{"formula": "anti-Ruddlesden–Popper Ca4Bi2O", "case": "+3% shear strain between [100] and [001]", "xc": "r2SCAN+D3(BJ)-ATM", "remark": "without LO-TO splitting", "highest zone-center phonon [cm-1]": 328}
{"formula": "SrAg2Se2", "sg": "P-3m1", "xc": "DFT (LDA)", "remark": "without LO-TO splitting", "highest zone-center phonon [cm-1]": 178}
{"formula": "In4AlPAs4", "sg": "R3m", "case": "-1% uniaxial strain along [11-20]", "xc": "DFT (r2SCAN)", "remark": "without LO-TO splitting", "highest zone-center phonon [cm-1]": 363}
{"formula": "W3S8O", "sg": "Cmmm", "case": "at 8 GPa", "xc": "MACE-MPA-0 (machine-learned potential)", "remark": "without LO-TO splitting", "highest zone-center phonon [cm-1]": 538}
{"formula": "HfSSe", "sg": "P-3m1", "xc": "r2SCAN+rVV10", "remark": "without LO-TO splitting", "highest zone-center phonon [cm-1]": 320}
{"formula": "In3VSe4", "sg": "I-43m", "xc": "DFT (r2SCAN)", "remark": "without LO-TO splitting", "highest zone-center phonon [cm-1]": 377}
{"formula": "Al5PAs3Sb", "sg": "R3m", "xc": "DFT (r2SCAN)", "remark": "without LO-TO splitting", "highest zone-center phonon [cm-1]": 437}
{"formula": "CaPdAg4", "sg": "F-43m", "case": "-1% biaxial strain in the (111) plane", "xc": "DFT (r2SCAN)", "remark": "without LO-TO splitting", "highest zone-center phonon [cm-1]": 263}
{"formula": "InAl3P4", "sg": "P3m1", "case": "+2.25% shear strain between [0001] and [1-100]", "xc": "DFT-PBEsol", "remark": "without LO-TO splitting", "highest zone-center phonon [cm-1]": 451}
{"formula": "Hg4ZnS5", "sg": "I-4m2", "xc": "DFT-PBEsol", "remark": "without LO-TO splitting", "highest zone-center phonon [cm-1]": 281}
{"formula": "LaPtAs", "sg": "I41md", "case": "+1.5% biaxial strain in the (110) plane", "xc": "DFT (r2SCAN)", "remark": "without LO-TO splitting", "highest zone-center phonon [cm-1]": 218}
{"formula": "Sr2YScAg2Se6", "sg": "Cm", "xc": "SevenNet-l3i5 (machine-learned potential)", "remark": "without LO-TO splitting", "highest zone-center phonon [cm-1]": 227}